Simulation summary

- FePt2Ni (Pmmm), (110) surface, 4.3 Å film: GGA-PBEsol near-Fermi-level density of states (DOS, window half-width ≈ 0.2 eV) 1.212 states/eV per atom, spin polarization around the Fermi energy -40.87 %, maximum spin magnetic moment on a single atom 3.142 μB
- Sn2SSe2Te (Pm, No. 6): PBEsol+D3(BJ) near-Fermi-level density of states (DOS, window half-width ≈ 0.2 eV) 0.099 states/eV per atom
- NbW2CrP2(110) (P4mm, No. 99), 4.5 Å thick film: r2SCAN meta-GGA (remark: doubtful) near-Fermi-level density of states (DOS, window half-width ≈ 0.2 eV) 0.590 states/eV per atom
- hexagonal Laves phase ZrAl2(10-10), 9.1 Å thick film: GGA-PBEsol near-Fermi-level density of states (DOS, window half-width ≈ 0.2 eV) 0.613 states/eV per atom
- HfMoP (P-62m), (10-10) surface, 18.0 Å film: GGA-PBEsol (remark: doubtful: the k-mesh, or the interpolation on it, may be too coarse) near-Fermi-level density of states (DOS, window half-width ≈ 0.2 eV) 0.490 states/eV per atom
- Hf2TiC3(001) (Immm, No. 71), 14.3 Å thick film: r2SCAN meta-GGA near-Fermi-level density of states (DOS, window half-width ≈ 0.2 eV) 0.235 states/eV per atom
- HfZr2N3 (I4/mmm), (001) surface, 6.9 Å film: DFT-LDA near-Fermi-level density of states (DOS, window half-width ≈ 0.2 eV) 0.359 states/eV per atom
- In2GaNAs2 (Imm2, No. 44): WC near-Fermi-level density of states (DOS, window half-width ≈ 0.2 eV) 0.107 states/eV per atom
- TaW (Cmmm, No. 65): GGA-PBEsol near-Fermi-level density of states (DOS, window half-width ≈ 0.2 eV) 0.709 states/eV per atom, average electron speed at the Fermi level 6.643 10⁵ m/s
- Au3CuSn4 (C2/m), (100) surface, 5.4 Å film: r2SCAN meta-GGA (remark: doubtful) near-Fermi-level density of states (DOS, window half-width ≈ 0.2 eV) 0.460 states/eV per atom
- AuPdZn2(110) (Fm-3m, No. 225), 6.6 Å thick film: GGA-PBE near-Fermi-level density of states (DOS, window half-width ≈ 0.2 eV) 0.371 states/eV per atom
- lautite (CuAsS), (010) surface, 7.5 Å thick film: DFT-LDA near-Fermi-level density of states (DOS, window half-width ≈ 0.2 eV) 0.310 states/eV per atom
- HfZrCN (R3m), (11-20) surface, 9.7 Å film: rev-vdW-DF2 near-Fermi-level density of states (DOS, window half-width ≈ 0.2 eV) 0.380 states/eV per atom
- HfZrSe2Te2 (P2/m, No. 10), nanosheet, 2L: GGA-PBE near-Fermi-level density of states (DOS, window half-width ≈ 0.2 eV) 0.185 states/eV per atom
- PtNiSi2, (010) film, about 12 Å thick (on the ordered crystal's own axes), with Pd for the outermost Pt: GGA-PBEsol near-Fermi-level density of states (DOS, window half-width ≈ 0.2 eV) 0.481 states/eV per atom
- B20 NiSi: DFT-LDA near-Fermi-level density of states (DOS, window half-width ≈ 0.2 eV) 0.326 states/eV per atom
- Co, film with its surfaces parallel to the (111) planes, approx. thickness 8 Å, Rh instead of the outermost Co: GGA-PBE near-Fermi-level density of states (DOS, window half-width ≈ 0.2 eV) 1.440 states/eV per atom, spin polarization around the Fermi energy -36.27 %, maximum spin magnetic moment on a single atom 1.830 μB
- Fe2STe (P2_1/m, No. 11), nanosheet, 1 layer thick: DFT-LDA near-Fermi-level density of states (DOS, window half-width ≈ 0.2 eV) 0.743 states/eV per atom, spin polarization around the Fermi energy 3.26 %, maximum spin magnetic moment on a single atom 1.496 μB
- MoPt2, (001) film, about 12 Å thick, with Pd for the outermost Pt: GGA-PBEsol near-Fermi-level density of states (DOS, window half-width ≈ 0.2 eV) 0.931 states/eV per atom
- NbW2S3Se3 (Cm, No. 8), nanosheet, 2L: DFT-LDA near-Fermi-level density of states (DOS, window half-width ≈ 0.2 eV) 0.399 states/eV per atom
- TaNb2CN2(010) (Imm2, No. 44), 6.6 Å thick film: GGA-PBE near-Fermi-level density of states (DOS, window half-width ≈ 0.2 eV) 0.555 states/eV per atom
- Ti2Mo2CN (I-4m2), (100) surface, 6.3 Å film: GGA-PBEsol near-Fermi-level density of states (DOS, window half-width ≈ 0.2 eV) 0.804 states/eV per atom
- Co2Ni (P-3m1, No. 164): vdW-DF2 near-Fermi-level density of states (DOS, window half-width ≈ 0.2 eV) 0.900 states/eV per atom, average electron speed at the Fermi level 3.451 10⁵ m/s, spin polarization around the Fermi energy -67.85 %, maximum spin magnetic moment on a single atom 1.594 μB
- ScZrGa2Ge2 (Amm2, No. 38): r2SCAN+SOC near-Fermi-level density of states (DOS, window half-width ≈ 0.2 eV) 0.366 states/eV per atom